Simulation summary

With r2SCAN with HSE06's shift, we obtain for melt-quenched amorphous Se-Te-Si-Sb (27 at.% Te, 22 at.% Si and 12 at.% Sb, balance Se) (remark: a learned potential made the glass; this method failed a lab check: Tauc gap, between like materials) a calculated optical band gap (Tauc) of 1.36 eV.
With r2SCAN with HSE06's shift, we obtain for amorphous Nb58Bi34Si8 oxide (remark: a learned potential made the glass) a calculated optical band gap (Tauc) of 3.96 eV and a refractive index n at λ = 633 nm of 2.181.
Calculations on amorphous Zr oxynitride with 6% N with r2SCAN with HSE06's shift (remark: a learned potential made the glass) yield a calculated optical band gap (Tauc) of 4.19 eV and a refractive index n at λ = 633 nm of 2.269.
Calculations on melt-quenched amorphous silicon boron magnesium oxide (Si0.68B0.22Mg0.1O1.79) with r2SCAN with HSE06's shift (remark: a learned potential made the glass) yield a calculated optical band gap (Tauc) of 7.39 eV and a refractive index n at λ = 633 nm of 1.494.
Calculations on melt-quenched amorphous zirconium bismuth hafnium tellurium oxide (Zr0.5Bi0.29Hf0.12Te0.09O1.855) with r2SCAN with HSE06's shift (remark: a learned potential made the glass) yield a calculated optical band gap (Tauc) of 3.88 eV and a refractive index n at λ = 633 nm of 2.226.
Calculations on melt-quenched amorphous Se-Si-Sb (25 at.% Si and 15 at.% Sb, balance Se) with r2SCAN with HSE06's shift (remark: a learned potential made the glass; this method failed a lab check: Tauc gap, between like materials) yield a calculated optical band gap (Tauc) of 1.79 eV.
Calculations on amorphous Zr50Bi39Nb11 oxide with r2SCAN with HSE06's shift (remark: a learned potential made the glass) yield a calculated optical band gap (Tauc) of 3.74 eV and a refractive index n at λ = 633 nm of 2.324.
With r2SCAN with HSE06's shift, we obtain for melt-quenched amorphous tantalum hafnium lanthanum tellurium oxide (Ta0.69Hf0.15La0.05Te0.11O2.32) (remark: a learned potential made the glass) a calculated optical band gap (Tauc) of 4.39 eV and a refractive index n at λ = 633 nm of 2.082.